Simulation summary

With DFT-PBEsol, we obtain for the band of the Si-H stretch of SiH bonded to three Si (5 modes per cell) at the reacting site before the step Si-H* + Hf(MeCp)2Me(OMe) → Si-Hf(MeCp)2(OMe)* + CH4 on Si(100)-(2×1), with one H on each dimer atom (1.2 nm² cell) (remark: not checked against measurements; rough, from few k-points) a total in-plane IR intensity per cell (both components added) of 93 km/mol.

Calculations on the band of the O-H stretch of weakly hydrogen-bonded OH bonded to Si (the higher in wavenumber of 2 such; one mode per cell) at the reacting site before the step Ga-O-H* + HfCl4 → Ga-O-HfCl3* + HCl (earlier: GaMe3 binds at O-H and loses Me as CH4, then H2O replaces the grafted group's Me with OH, releasing CH4 (twice)) on α-cristobalite SiO₂(101) with a single-silanol density of 4.9 nm⁻² (in-plane cell area of 1.6 nm²) with r2SCAN+rVV10 (remark: not checked against measurements) yield an IR band intensity per simulation cell (electric field along the surface normal) of 3.0 km/mol.

Calculations on the band of the bend of NH bonded to two Si (the lower in wavenumber of 2 such; one mode per cell) at the reacting site before the step N-H* + N-Hf(NH2)3* → (N)2Hf(NH2)2* + NH3 (earlier: HfCl4 binds at N-H and loses Cl as HCl, then NH3 replaces the grafted group's Cl with NH2, releasing HCl (three times)) on β-Si₃N₄(0001) functionalized with NH₂ at 6.0/nm² and NH at 6.0/nm² (in-plane cell area of 1.5 nm²) with DFT-PBEsol (remark: not checked against measurements) yield an IR band intensity per simulation cell (electric field along the surface normal) of 0.0 km/mol.

Calculations on the band of the O-H stretch of OH bonded to Al and Zn (one mode per cell) at the reacting site after the step O-AlCl2* + H2O → O-AlCl(OH)* + HCl (earlier: AlCl3 monomer binds at O-H and loses Cl as HCl) on amorphous InGaZnO₄ with a surface OH density of 6.9 nm⁻² (in-plane cell area of 1.2 nm²) with DFT-PBEsol (remark: not checked against measurements; one small patch, and a learned potential made the glass; the product may have lower forms; rough, from few k-points) yield a total in-plane IR intensity per cell (both components added) of 130 km/mol.